Simulation summary

## AlCo2Fe3 (P4/mmm), (110)-oriented surface, t_film = 3.9 Å
GGA-PBEsol results
magnetic moment: 1.8 μB per atom

## Bi2Mg2Ca (P-3m1), (0001)-oriented surface, t_film = 7.6 Å
PBEsol+D3(BJ) results
conduction band minimum below the vacuum level: 3.2 eV

## Ti3CN2 (I4/mmm)
r2SCAN+rVV10 results
D(E) averaged from about 0.2 eV below to about 0.2 eV above EF: 0.343 states/eV per atom

## wurtzite cadmium selenide, (11-20)-oriented surface, t_film = 8.6 Å
PBE0@PBE results
conduction band minimum below the vacuum level: 3.7 eV
experiment: CdSe (P63mc): electron affinity = 4.95 eV (approximate value)

## marcasite chromium diantimonide, (010)-oriented surface, t_film = 13.8 Å
GGA-PBEsol results
remark: not the ground state
magnetic moment: 0.9 μB per atom

## AlIn3ScN5 (R3m), carbon-for-nitrogen substitution (C_N) (site 5 of 5), substituted fraction x = 1/15
HSE results
calculated electronic gap between occupied and empty levels: 0.843 eV
net spin magnetization integrated over the cell: 1 μ_B
maximum spin magnetic moment on a single atom: 0.376 μ_B

## 2H-SiC (P63mc), (10-10) surface, 5.4 Å film, hydrogen-capped
GGA-PBE results
E_surf with the bulk solid and H2 molecules as reference states: -0.060 J m⁻²

## ordered CsCl0.5Br0.5 (P4/mmm), sulfur-for-bromine substitution (S_Br), 25% S-doped, under +1.2% (001) epitaxial strain
GGA-PBEsol results
net spin magnetization integrated over the cell: 1 μ_B
maximum spin magnetic moment on a single atom: 0.424 μ_B

## BaSrGa3Al (P3m1), (11-20) surface, 6.6 Å film
GGA-PBEsol results
E_surf: 0.9 J m⁻²

## PbMg (Pmma), (001)-oriented surface, t_film = 5.3 Å
GGA-PBEsol results
D(E) averaged from about 0.2 eV below to about 0.2 eV above EF: 0.523 states/eV per atom

## TiNbSi4 (Amm2), neutral Ti vacancy, 30-atom cell
GGA-PBE results
D(E) averaged from about 0.4 eV below to about 0.4 eV above EF: 0.322 states/eV per atom

## CdGeCl6, isolated sheet
GGA-PBEsol results
mean distance to the closest neighbouring atom: 2.350 angstrom
vertical distance between the top and bottom atoms: 2.731 angstrom
a: 6.326 angstrom
mean nearest-neighbour (NN) distance of chlorine for a coordination number of 2: 2.460 angstrom

## TiSnSe4 (P2/m), sheet, 1 layer
PBE+D3(BJ) results
energy of cleavage: 0.4 J m⁻²

## MoWC (P3m1), (11-20)-oriented surface, t_film = 4.6 Å
GGA-PBEsol results
E_surf: 3.5 J m⁻²

## PbMnCl2I2 (P2/m)
PBE+D3(BJ) results
average layer-to-layer distance: 6.403 angstrom

## GeSb2Se2Te2 (R3m)
r2SCAN+rVV10 results
directionally averaged hole effective mass (harmonic mean): 0.339 mₑ